cubic scandium oxide (space group Ia-3), Bᵢ diffusion, path: the lowest for long-range travel, charge +3 | DFT-HSE06 (remark: not checked against measurements) | activation energy for migration 2.26 eV
4H-silicon carbide, point defect Niᵢ, lowest-energy structure taken separately for each charge | DD-r2SCAN (remark: not checked against measurements) | relaxation volume (charge state +2, electron reservoir at the VBM) 7.5 Å³ | relaxation volume in charge state +2 with the Fermi level at the conduction band minimum 8.5 Å³ | slope of defect formation energy vs. (001) biaxial tensile strain, charge state +2, Fermi level at VBM -303 meV/% | rate of change of formation energy with axial tensile strain, stress applied along [100] only, charge +2, electron chemical potential at the valence band maximum -121 meV/%
elementary step NiCl₂* + H* → NiCl* + HCl* on Ni/Si-terminated NiSi(111) | optB88-vdW//rev-vdW-DF2 (remark: the same calculation in rev-vdW-DF2 missed its lab check; the saddle is only one stage's, and another may be higher; a lower minimum lies just before the saddle; DFT didn't follow the whole path) | activation barrier from reactants adsorbed at infinite separation 1.21 eV
calcium- and silicon-codoped wurtzite AlN, with 8.33% and 8.33% of cation sites occupied, respectively, film orientation (0001), +3% biaxial strain, Al₄₀Ca₄Si₄N₄₈ simulation cell, one quasi-random structure | r2SCAN+rVV10 | effective coordination number of nitrogen 3.7 | average bond length of N 1.907 Å
HN(CH3)2 adsorbed on Si-terminated PtSi(011) (axes b < a < c) | detailed balance with unit sticking on optB88-vdW//rev-vdW-DF2 (remark: the same calculation in rev-vdW-DF2 missed its lab check on binding energies) | desorption rate constant at 200 °C, log10(k/s⁻¹) 0.3 | desorption rate constant at 300 °C, log10(k/s⁻¹) 3.2 | desorption rate constant at 400 °C, log10(k/s⁻¹) 5.2
two-atom system of uncharged Ni and Te in free space, lowest state found, head-on (180° c.m. scattering), c.m. energies | scalar-relativistic r2SCAN (remark: not checked against measurements) | minimum internuclear distance at a collision energy of 1 eV 1.759 Å | minimum internuclear distance at a collision energy of 3 eV 1.689 Å | minimum internuclear distance at a collision energy of 10 eV 1.540 Å | minimum internuclear distance at a collision energy of 30 eV 1.343 Å | minimum internuclear distance at a collision energy of 100 eV 1.091 Å | minimum internuclear distance at a collision energy of 300 eV 0.866 Å
boron- and gadolinium-codoped wurtzite AlN, with 16.7% and 16.7% of cation sites occupied, respectively, zero pressure, one Al₃₂B₈Gd₈N₄₈ SQS, single-domain state | DFT-r2SCAN (remark: not checked against measurements) | piezoelectric stress constant e33 1.49 C m⁻² | piezoelectric stress constant e31 -0.43 C m⁻² | piezoelectric stress constant e15 -0.38 C m⁻² | piezoelectric modulus e31,f of a laterally clamped film -1.03 C m⁻²
Mo (molybdenum) (space group Im-3m), [01-1] step (for a miscut toward (111)) on the (211) surface, obtained from the unreconstructed stepped (322) surface with single-layer steps and 9.0 Å terraces | LDA on rescaled PBEsol geometries (remark: rough, as it depends on the slab's thickness; such dipoles came out smaller than the few measured ones) | step dipole per period along the edge (positive values lower the work function) 0.120 D
clean GaAs(110), surface Ga atom (bonded to 3 As, and to O of the adsorbate; 0.4 Å below the adsorbate-free surface's top heavy atom) beside intact adsorbed acetylacetone (enol), at a coverage of 0.74/nm² | HSE06 ΔSCF on r2SCAN+rVV10 geometries (remark: its lab check passed, but had no case like this) | ΔE_B(Ga 2p3/2) relative to the substrate line 0.21 eV
electron-impact ion-pair formation from gas-phase TaCl₂Br₃ giving TaCl₂Br₂⁺ and Br⁻ | ωB97M-V//ωB97X-D3(BJ) (remark: not checked against measurements) | 0 K thermochemical threshold energy 6.60 eV
two-atom system of uncharged Sb and Te in free space, different orbitals for different spins, lowest state found | scalar-relativistic r2SCAN | ⟨S^2⟩ at 2.4 Å separation 0.76
*SiCl₃ → *SiCl₂ + *Cl on Mo₃Si(110) (Si-terminated) | optB88-vdW//rev-vdW-DF2 (remark: not checked against measurements) | ΔE of reaction with adsorbates at infinite separation 0.14 eV
gas-phase negative ion formation via e⁻ + ZnCl(NSi₂H₆) → Zn(NSi₂H₆)⁻ + Cl | CCSD(T)//ωB97X-D3(BJ) (remark: not checked against measurements) | 0 K thermochemical threshold energy 2.48 eV
NO adsorbed on Ru(10-15) | RPBE//rev-vdW-DF2 (remark: the same calculation in rev-vdW-DF2 missed its lab check) | adsorbate binding energy (negative = attractive) -2.26 eV | ΔE_f (vs. NH₃(g), H₂O(g), H₂(g)) 1.84 eV
monoclinic gallium oxide, Li_Ga-N_O, lowest-energy structure taken separately for each charge | DFT-HSE06 (remark: the supercell may bias an open shell's anisotropy; its two charges lie on unlike sites or axes; not checked against measurements) | ε(+2/+1) − E_VBM at ΔV/V = -1.5% (hydrostatic) 2.072 eV | ε(+2/+1) − E_VBM at ΔV/V = +1.5% (hydrostatic) 2.009 eV | ε(+2/+1) − E_VBM at -2% biaxial (001) strain 1.904 eV | ε(+2/+1) − E_VBM at +2% biaxial (001) strain 2.057 eV | Fermi level above E_V at which the stable charge state changes between +2 and +1, at -1% strain under uniaxial stress along [100] 2.009 eV | Fermi level above E_V at which the stable charge state changes between +2 and +1, at +1% strain under uniaxial stress along [100] 2.072 eV
Σ5 (210) twin boundary in B20 CoSi | LDA + Landauer transport (remark: the same calculation in r2SCAN missed its lab check on pure metals' clean boundaries; sensitive to the cell, as the crystal has few channels; its magnetic state is unsure) | spin-up specific resistance 62.2 fΩ m² | specific resistance for spin-down electrons 62.2 fΩ m²